ScZrSi₂P₂ (space group P4mm) was studied in HSE, where its density of states within about 0.2 eV of the Fermi energy equals 0.349 states/eV per atom.

MgZn5Te6 (space group Pmm2) was studied in GGA-PBEsol, where its cell volume per atom equals 29 Å^3/atom.

scandium dioxide (space group P1̄) ([001] axis strained uniaxially by +2%) was studied in GGA-PBEsol (remark: without LO-TO splitting), where its highest optical phonon frequency at Γ equals 1046 1/cm.

CuRh₂Pt (space group I4/mmm) was studied in DFT-LDA, where its ⟨v_F⟩ equals 2.759 10⁵ m/s.

GaGeO3 (space group P-31m) (-3.6% uniaxial strain along [11-20]) was studied in GGA-PBEsol, where its strain energy per atom equals 10.76 meV/atom and its tension-positive uniaxial stress equals -7.491 GPa.

Within PET-MAD-S 1.6 (machine-learned potential), Ga₆P₃Sb₂As (space group Cm) is found to have a cell volume per atom of 23 Å^3/atom.

Within r²SCAN, τ-manganese aluminum is found to have a cell volume per atom of 13 Å^3/atom.

Within SevenNet-l3i5 (machine-learned potential), HfTaNbCu (space group F4̄3m) is found to have a modulus of rigidity (Hill average) of 18.67 GPa, a Young's modulus (Voigt–Reuss–Hill average) of 53.55 GPa, an elastic constant C11 of 135.3 GPa, an elastic constant C12 of 134.1 GPa, an elastic constant C44 of 59.25 GPa and a ν (Hill average) of 0.434.

Within GGA-PBEsol, Ta₃CrRu₄ (space group Im3̄m) is found to have a net magnetic moment μ of 0.5 Bohr magnetons per atom.

Within HSE, RbMgBi (space group P4/nmm) is found to have a calculated direct gap E_g,dir of 0.955 eV.

Within HSE, Ba₂HfS₂Se₂ (space group I4/mmm) (-1.2% equibiaxial strain in (001)) is found to have a calculated band gap E_g of 1.4 eV.

Within PET-OMAD-S (machine-learned potential), In4NPAs2 (space group P-4m2) is found to have a cell volume per atom of 24 Å^3/atom.

Within HSE12+SOC, LaScIn4 (space group P6/mmm) is found to have a calculated band gap E_g of 0.0 eV.

In the lab, GeS (orthorhombic, Pnma) shows a formation enthalpy of -69 kJ/mol. Within MACE-MPA-0 (machine-learned potential), rock-salt GeS (space group Fm-3m) is found to have an enthalpy of formation of -0.2 eV/atom.

Sn₃Ge₈Pb (space group P3m1) (-0.75% equibiaxial strain in (112̄0)) was studied in MACE-MPA-0 (machine-learned potential), where its strain energy per atom equals 0.967 meV/atom and its mean in-plane normal stress in the tension-positive convention equals -0.755 GPa.

Within r²SCAN, TiMnRhGe (space group F4̄3m) (remark: without LO-TO splitting) is found to have a highest optical phonon frequency at Γ of 266 1/cm.

Within rSCAN, YNaSTe (space group R3m) (remark: doubtful: it includes the strain energy of another functional's geometry) is found to have an enthalpy of formation of -1.8 eV/atom.

HfMoSn (space group I4/mmm) was studied in PET-MAD-S 1.6 (machine-learned potential), where its enthalpy of formation equals -0.1 eV/atom.

KBaHf₂O₆ (space group Fm3̄m) was studied in GGA-PBEsol, where its density of states within about 0.2 eV of the Fermi energy equals 0.644 states/eV per atom.

Within GGA-PBEsol, GeSi4C4Sn (space group I-4) is found to have a cell volume per atom of 13 Å^3/atom.

Within r²SCAN, PtZn3 (space group I4/mmm) is found to have an intrinsic resistivity at 300 K of 10 μΩ-cm.

BaHfV₂O₈ (space group P3̄m1) ((101̄0) in-plane biaxial strain of +2%, no out-of-plane cell relaxation) was studied in BEEF-vdW, where its strain energy per atom equals 4.987 meV/atom and its mean in-plane normal stress in the tension-positive convention equals 2.506 GPa.

Within AFQMC, In2SeCl4 (space group I4/mmm) is found to have a cohesive energy per atom of 2.573 eV/atom.

Within r²SCAN, ordered Ga₀.₂₅Al₀.₇₅As₀.₅P₀.₅ (space group P3m1) is found to have a cell volume per atom of 22 Å^3/atom.

Within r²SCAN, Mg2LaAs2 (space group P-3m1) is found to have a density of states within about 0.2 eV of the Fermi energy of 0.357 states/eV per atom, a direction-averaged ω_p of 3.403 eV, an in-plane Drude plasma frequency of 4.122 eV, a c-axis unscreened plasma energy of 0.871 eV, a ρ_0λ averaged over transport directions of 24.00 10⁻¹⁶ Ω m² and a basal-plane ρλ of 16.36 10⁻¹⁶ Ω m².

MgScAlS₄ (space group Imma) was studied in GGA-PBEsol, where its shear sound speed (polycrystalline) equals 3.673 km s⁻¹ and its Θ_D (elastic) equals 452.9 K.

calcium orthogermanate (space group Fddd) was studied in HSE, where its calculated band gap E_g equals 5.4 eV.

Within HLE17, Y₂C₃N₆ (space group C2/m) (remark: doubtful) is found to have a hole conductivity effective mass (directional harmonic mean) of 1.859 m0.

Within DFT-LDA, Rh₂PtIn (space group I4/mmm) is found to have a calculated band gap E_g of 0.0 eV.

ordered ZnS₀.₇₅Te₀.₂₅ (space group R3m) was studied in PBE0, where its cell volume per atom equals 22 Å^3/atom.

Within PET-OMAD-S (machine-learned potential), Mg₂HgO₃ (space group I4/mmm) (remark: without LO-TO splitting) is found to have a highest optical phonon frequency at Γ of 539 1/cm.

Within HSE12s, Sr₃In₂O₅Se (space group P4/mmm) is found to have an electron effective mass m* of 0.25 m0.